amorphous phase of InGaZnO4 (270 K/ps quench), Ga atom (bonded to 4 O; to 5 O without the defect; 2.32 Å from the defect) at an O vacancy (charge +2; the missing O was bonded to 3 In and 1 Ga; nearest metals In at 2.2 Å, In at 2.3 Å, Ga at 2.3 Å, In at 2.7 Å and In at 3.4 Å) by HSE06 on r2SCAN geometries (remark: such values missed their lab check; a learned potential made the glass; the structure isn't a minimum in HSE06) => ⁷¹Ga quadrupolar coupling constant C_Q 24.2 MHz
zinc-blende InP (space group F-43m), O on P's site, neutral, 1 unpaired electron, 1e20 defects/cm³ by PBEsol (partly with r2SCAN force constants) + T-matrix and Boltzmann transport (remark: the same calculation in r2SCAN missed its lab check; leaves out scattering by the defect's spin or reorientation) => mean phonon-defect scattering rate at 0.5 THz (force-constant perturbation only) 0.016 ns⁻¹, mean phonon-defect scattering rate at 1 THz (force-constant perturbation only) 0.48 ns⁻¹, mean phonon-defect scattering rate at 1.5 THz (force-constant perturbation only) 6.1 ns⁻¹, mean phonon-defect scattering rate at 2 THz (force-constant perturbation only) 33 ns⁻¹, mean phonon-defect scattering rate at 3 THz (force-constant perturbation only) 1.3 ns⁻¹
bare TiN(100), O atom (bonded to H and O; donating an H bond to N) of intact adsorbed H2O2, coverage 0.86 per nm² by PBEsol ΔSCF on r2SCAN+rVV10 geometries (remark: its lab check passed, but had no case like this; at best metastable, as a reacted form is lower) => binding energy Eb of the oxygen 1s level with respect to the Fermi energy after calibration to one experimental line 532.18 eV
Au2Be (space group I4/mmm, no. 139) by RPBE (remark: not checked against measurements) => (ħω_p,a)² 66.2 eV², cc component of the squared intraband plasma frequency, (ħω_p,cc)² 69.6 eV²